Calculated properties

- orthorhombic Ni₂GeSi [Pmm2, #25], (110)-oriented surface, film 6.9 angstroms in thickness: vdW-DF-cx density of states N(E) averaged over approximately E_F ± 0.2 eV 0.368 states/eV per atom
- monoclinic NbSnS₃Se [Cm, #8], sheet, thickness of 2 layers: rVV10 cleavage energy 0.39 J/m²
- tetragonal CoAgCu [I4mm, #107], (110)-oriented surface, film 7.4 angstroms in thickness: PW91 (remark: doubtful: it includes the strain energy of another functional's geometry) surface energy 1.39 J/m²
- zirconia, (100) film, thickness t ≈ 8 Å: GGA-PBE theoretical E_gap 3.66 eV
- kochkarite (PbBi₄Te₇) [P3̄m1, #164], Bi_Te× defect (site 3 of 4), supercell size: 36 atoms: PBE+D3(BJ) theoretical largest eigenvalue gap in the neighborhood of the Fermi level 0.266 eV, theoretical HOMO-LUMO gap 0.000 eV [experiment: undoped PbBi4Te7 (P-3m1): band gap = 0.2 eV]
- monoclinic NaNCO [Cm, #8]: MACE-MPA-0 (machine-learned potential) average volume per atom 15.0 A^3/atom
- B32 lithium aluminide: GGA-PBE average volume per atom 16.1 A^3/atom
- monoclinic GaAl₃N₄ [Cm, #8], V_N× defect (site 1 of 4), -2.25% biaxial strain in the (001) plane ({10-11} of the parent hexagonal lattice), 32-atom supercell: GGA-PBEsol (remark: doubtful) total magnetic moment per cell 0.121 μB, largest atomic spin magnetic moment 0.011 μB
- marcasite FeTe2 [Pnnm], (010) surface, 15.4 Å film: GGA-PBEsol (remark: doubtful) mean NN distance 2.479 Å, film thickness (nucleus to nucleus) 14.25 Å, minimum nearest-neighbour distance 2.391 Å
- CaMg2Sb2 [P-3m1], (10-11) surface, 17.7 Å film: HSE theoretical E_gap 1.51 eV
- triclinic Hg₃ZnSe₂Te₂ [P1, #1], V_Zn× defect, pure-element reservoirs, 32-atom supercell: GGA-PBEsol defect formation enthalpy ΔH_f 1.87 eV
- Sn₃SSe₅, Bi_Se defect (site 4 of 5) in a sheet, 1/15 substitution: vdW-DF2 (remark: doubtful: the moment doesn't fit the electron count, so bands are partly filled on this k-mesh) total magnetic moment per cell 0.777 μB, largest atomic spin magnetic moment 0.216 μB